Computed values

Sr2Pt2Si3Ge3 (#5) by SG4 → formation energy from the elements -0.7 eV atom⁻¹
Ti3V2WRh3Ga3 (Imm2) by HSE06 → formation energy from the elements -0.7 eV atom⁻¹
ordered SrS0.25Se0.75 (#47) by r²SCAN+D3(BJ)-ATM → formation energy from the elements -2.4 eV atom⁻¹
ordered Ba0.5Ca0.5S (#166) by LDA → formation energy from the elements -2.2 eV atom⁻¹
ordered Ba0.5Ca0.5 (#194) by WC → formation energy from the elements 0.0 eV atom⁻¹
Na2ScO6I (#148) by RPA@r²SCAN → formation energy from the elements -1.9 eV atom⁻¹
Mg4Zn4S5Se3 (#160) by LDA (remark: doubtful: it includes the strain energy of another functional's geometry) → formation energy from the elements -1.1 eV atom⁻¹
K2TiCl6 (#164) by r²SCAN → formation energy from the elements -2.1 eV atom⁻¹; vs experimental value: K2TiCl6 (Fm-3m): formation enthalpy = -2.012 eV/atom
La3Y3MgIn2Al3 (#44) by PET-OMat-S (machine-learned potential) → formation energy from the elements -0.4 eV atom⁻¹
Zr3As4 (#220) by HSE06 → formation energy from the elements -1.1 eV atom⁻¹
Sr2ZnGa3Al4 (P-4m2) by PET-OMAD-S (machine-learned potential) → formation energy from the elements -0.3 eV atom⁻¹
Ti2RuNiAl2 (#187) by OFR2 → formation energy from the elements -0.5 eV atom⁻¹
CaLaSe2 (#123) by LDA → formation energy from the elements -2.0 eV atom⁻¹
MgAl2SnAs4 (#121) by PBEsol → formation energy from the elements -0.3 eV atom⁻¹
Li2GeSe2Te (#44) by PBEsol → formation energy from the elements -0.7 eV atom⁻¹
Cu5NiCo2 (#139) by LDA (remark: doubtful: it includes the strain energy of another functional's geometry) → formation energy from the elements 0.2 eV atom⁻¹
Cu2Te2Se (#166) by HSE06 → formation energy from the elements 0.0 eV atom⁻¹
AuZrAsO5 (C2/c) by rev-vdW-DF2 (remark: doubtful: it includes the strain energy of another functional's geometry) → formation energy from the elements -1.8 eV atom⁻¹
Sc2InYN4 (R-3m) by PBEsol → formation energy from the elements -1.4 eV atom⁻¹
Ta2NbWMo2 (#65) by MACE-MPA-0 (machine-learned potential) → formation energy from the elements -0.1 eV atom⁻¹
Cs2VI3F (#71) by HSE06 → formation energy from the elements -1.8 eV atom⁻¹
IrNiSi4 (R-3m) by r²SCAN → formation energy from the elements -0.4 eV atom⁻¹
KCuH2 (#12) by MS1 → formation energy from the elements -0.2 eV atom⁻¹
TiPtNi2 (#63) by HSE06 (remark: doubtful: it includes the strain energy of another functional's geometry) → formation energy from the elements -0.7 eV atom⁻¹